DFT results

## Ca2YSe3 (No. 71)
r2SCAN+rVV10 results
interband contribution to ε2 at 3 eV: 0.46
interband contribution to ε2 at 5 eV: 6.4

## CaAu11Ge (No. 12)
DFT (r2SCAN) results
interband contribution to ε2 at 3 eV: 8.9
interband contribution to ε2 at 5 eV: 5.2

## ZrCuGe (No. 62)
DFT (r2SCAN) results
interband contribution to ε2 at 3 eV: 15
interband contribution to ε2 at 5 eV: 12

## LaIrAl (Pnma)
DFT (r2SCAN) results
interband contribution to ε2 at 0.5 eV: 49
interband contribution to ε2 at 0.75 eV: 35
interband contribution to ε2 at 1 eV: 46
interband contribution to ε2 at 1.25 eV: 35
interband contribution to ε2 at 1.5 eV: 27
interband contribution to ε2 at 2 eV: 16

## SbTe2 (No. 164)
r2SCAN+rVV10 results
interband contribution to ε2 at 0.5 eV: 19
interband contribution to ε2 at 0.75 eV: 49
interband contribution to ε2 at 1 eV: 29
interband contribution to ε2 at 1.25 eV: 13
interband contribution to ε2 at 1.5 eV: 8.0
interband contribution to ε2 at 2 eV: 12

## YAm2O6 (No. 71)
DFT (r2SCAN) results
interband contribution to ε2 at 0.5 eV: 28
interband contribution to ε2 at 0.75 eV: 9.7
interband contribution to ε2 at 1 eV: 4.6
interband contribution to ε2 at 1.25 eV: 5.1
interband contribution to ε2 at 1.5 eV: 4.6
interband contribution to ε2 at 2 eV: 2.8

## NiAuIn2 (No. 164)
DFT (r2SCAN) results
interband contribution to ε2 at 3 eV: 11
interband contribution to ε2 at 5 eV: 4.0

## BaMg2Zn6 (No. 71)
DFT (r2SCAN) results
interband contribution to ε2 at 0.5 eV: 54
interband contribution to ε2 at 0.75 eV: 56
interband contribution to ε2 at 1 eV: 47
interband contribution to ε2 at 1.25 eV: 36
interband contribution to ε2 at 1.5 eV: 22
interband contribution to ε2 at 2 eV: 18